Q: What does DFT-r2SCAN give for Hf5CuBi3 (space group #193)?
A: The heat of formation is -0.22 eV per atom.

Q: What does DFT-r2SCAN give for Hf4N3 (space group R3m)?
A: The site magnetic moment (max.) is 0.10 μ_B, the magnetic polarization J is 0.09 T and the magnitude of the spin polarisation P at the Fermi energy is 69 %.

Q: What does r2SCANh give for YMoO3 (space group #62)?
A: The atomic volume is 12.1 A^3/atom.

Q: What does derived from r2SCAN and from the RPA on formation and cohesion (on r2SCAN's orbitals) give for Rb2P2S6 (space group Immm)?
A: The RPA correction to the DFT formation energy is 0.007 eV per atom.

Q: What does DFT-HSE06 give for Rb2Ge2S5 (space group #15)?
A: The computed VBM–CBM gap is 3.58 eV.

Task: estimate the DFT-r2SCAN result for In2Bi (space group #194).
Answer: mass density 8.38 g cm⁻³, energy relative to competing phases 85 meV atom⁻¹, cohesive energy per atom 2.33 eV per atom and DOS at E_F 0.42 per eV per atom

Q: What does r2SCAN+rVV10 give for BaCd2Cl6 (space group #162)?
A: The modulus of rigidity is 9 GPa and the E is 26 GPa.

Task: estimate the DFT-r2SCAN result for chalcopyrite CuBSe2.
Answer: modulus of rigidity 54 GPa and E 137 GPa

Q: What does DFT-r2SCAN give for Tl2VF6 (space group #139)?
A: The mass density is 6.16 g cm⁻³, the energy relative to competing phases is 14 meV atom⁻¹ and the cohesive energy per atom is 4.24 eV per atom.

Task: estimate the DFT-r2SCAN result for LaNiIrO6 (space group #1).
Answer: atomic volume 12.4 A^3/atom

Task: estimate the DFT-r2SCAN result for stannite Cu2ZnGeSe4 (space group I-42m).
Answer: bulk elastic modulus 68 GPa

Task: estimate the DFT-r2SCAN result for Y5Sb4 (space group #87).
Answer: atomic volume 31.9 A^3/atom

Q: What does r2SCAN+U give for Mg2VO4 (space group #141)?
A: The bulk elastic modulus is 169 GPa.

Q: What does DFT-r2SCAN give for ZnIn2SnP4 (space group #121)?
A: The modulus of rigidity is 38 GPa and the E is 97 GPa.

Q: What does DFT-r2SCAN give for Pb3Mn3(TeO6)(PO4)2 (space group #150) (remark: with a gain too small to trust)?
A: The magnitude of the spin-spiral wave vector q is 123 ° per nm, the real-space periodicity of the spiral magnetic order is 29 Å and the canting angle from collinear alignment of the spin spiral's closest spins that rotate relative to each other is 60 degrees.

Q: What does DFT-r2SCAN give for six-layer hexagonal BaRuO3?
A: The heat of formation is -2.04 eV per atom.